* gallium phosphide (GaP), silicon–tellurium defect pair (SiGa–TeP), q = 0: r2SCAN average Bader charge of 3 P atoms 2.5 Å from the defect center -1.00 e, average Bader charge of 3 Ga atoms 3.8 Å from the defect center 0.75 e, average Bader charge of 2 Ga atoms 3.9 Å from the defect center 0.80 e, average Bader charge of 3 Ga atoms 4.1 Å from the defect center 0.80 e, average Bader charge of 3 P atoms 4.8 Å from the defect center -0.79 e, average Bader charge of 2 P atoms 6.2 Å from the defect center -0.80 e
* indium phosphide (InP), carbon–selenium defect pair (CP–SeP), q = 0: r2SCAN average Bader charge of 4 P atoms 5.4 Å from the defect center -0.83 e, net Bader charge of one phosphorus atom located 6.2 Å from the centre of the defect -0.83 e, net Bader charge of one phosphorus atom located 6.3 Å from the centre of the defect -0.82 e
* tetragonal molybdenum disilicide (MoSi2) (I4/mmm), diffusion of interstitial phosphorus, kick-out path (P onto the Si site, Si ejected), highest saddle in the [001] direction, P bonded to 2 Si and 4 Mo, with off-lattice host Si: r2SCAN P Bader charge -1.49 e, phosphorus atomic volume V from Bader partitioning 15.6 Å³
* wurtzite GaN (P63mc), Li on Ga's site next to P on N's site, charge -2, atom: P with 3 Ga at 2.19 Å and 1 Li at 2.23 Å, part of the defect: r2SCAN net Bader charge on P in the ground state -1.04 e
* NiSi (Pnma), P migration by the interstitial mechanism, at rest P takes a site of Si and pushes that atom out, at the highest saddle for diffusion within the (001) plane, P next to 4 Ni and 2 Si, host Ni displaced off the lattice sites: r2SCAN P Bader charge -1.05 e, phosphorus atomic volume V from Bader partitioning 15.2 Å³